Computed values

pristine (101) facet of anatase TiO2, Cl atom (bonded to Mo, and to Ti of the surface; Cl-Mo 2.43 Å, Cl-surface Ti 2.65 Å) of intact adsorbed MoOCl4, adsorbate coverage of 0.86 per nm² | r²SCAN+rVV10 (remark: partly dissociated, with a bond stretched by over 18%; at best metastable, as a reacted form is lower) | Δz above the uppermost heavy atom of the adsorbate-free surface: 1.6 Å
clean (001)-oriented monoclinic HfO2 surface, O atom (in C6H15O3Si; bonded to C and Si, and to Hf of the surface; O-C 1.49 Å, O-Si 1.70 Å, O-surface Hf 2.26 Å) of reacted Si(OEt)4 (split into C6H15O3Si (on Hf and O) and C2H5O (on Hf)), adsorbate coverage of 0.95 per nm² | r²SCAN+rVV10 (remark: the surface is metastable, as it has a lower form; other products may be lower) | Δz above the uppermost heavy atom of the adsorbate-free surface: 0.8 Å
amorphous InGaZnO4 with 6.9 OH per nm², C atom (in CH3Ga; bonded to 3 H and Ga) of the adsorbed product of the step O-H* + O-GaMe2* → (O)2GaMe* + CH4 (earlier: GaMe3 binds at O-H and loses Me as CH4), coverage 0.86 per nm² | r²SCAN+rVV10 (remark: one small patch, and a learned potential made the glass; the surface is metastable, as it has a lower form; the product may have lower forms) | Δz above the uppermost heavy atom of the adsorbate-free surface: 0.8 Å
pristine (010) facet of β-phase Ga2O3, Cl atom (in Cl4Ta; bonded to Ta, and to Ga of the surface; Cl-Ta 2.40 Å, Cl-surface Ga 2.36 Å; one of 2 alike) of reacted TaCl5 (split into Cl4Ta (on Ga and O) and Cl (on Ga)), adsorbate coverage of 0.73 per nm² | r²SCAN+rVV10 (remark: the surface is metastable, as it has a lower form; other products may be lower) | Δz above the uppermost heavy atom of the adsorbate-free surface: 2.0 Å
clean α-Al2O3(0001), O atom (bonded to C, and to Al of the surface; O-C 1.24 Å, O-surface Al 1.95 Å) of intact adsorbed dicobalt hexacarbonyl tert-butylacetylene, adsorbate coverage of 0.73 per nm² | r²SCAN+rVV10 (remark: a bond of the surface opens) | Δz above the uppermost heavy atom of the adsorbate-free surface: 1.8 Å
bare hexagonal La2O3(0001), O atom (bonded to C; O-C 1.15 Å) of intact adsorbed Mo(CO)6, coverage 0.83 per nm² | r²SCAN+rVV10 (remark: a bond of the surface opens) | Δz above the uppermost heavy atom of the adsorbate-free surface: 5.6 Å
bare RuAl(110), C atom (bonded to H, 2 C and Ru; one of 4 alike) of intact adsorbed (benzene)(1,3-cyclohexadiene)ruthenium, coverage 1.00 per nm² | r²SCAN+rVV10 (remark: partly dissociated, with a bond stretched by over 18%; at best metastable, as a reacted form is lower) | Δz above the uppermost heavy atom of the adsorbate-free surface: 2.7 Å
clean (-111)-oriented monoclinic ZrO2 surface, F atom (bonded to C; F-C 1.31 Å; one of 2 alike) of intact adsorbed hexafluorobutadiene, adsorbate coverage of 0.75 per nm² | r²SCAN+rVV10 (remark: at best metastable, as a reacted form is lower) | Δz above the uppermost heavy atom of the adsorbate-free surface: 3.5 Å
bare Ta(110), F atom (in C4F2; bonded to C; F-C 1.35 Å) of reacted hexafluorobutadiene (split into 4 × F (on Ta) and C4F2 (on Ta)), coverage 0.81 per nm² | r²SCAN+rVV10 (remark: other products may be lower) | Δz above the uppermost heavy atom of the adsorbate-free surface: 3.2 Å
adsorbate-free Si(100) with buckled Si-Si dimers in a p(2×2) arrangement, O atom (in O4Ru; bonded to Ru, and to Si of the surface; O-Ru 2.04 Å, O-surface Si 1.60 Å; one of 2 alike) of reacted RuO4 (inserted into a surface Si-Si bond), adsorbate coverage of 0.85 per nm² | r²SCAN+rVV10 (remark: other products may be lower) | Δz above the uppermost heavy atom of the adsorbate-free surface: 1.3 Å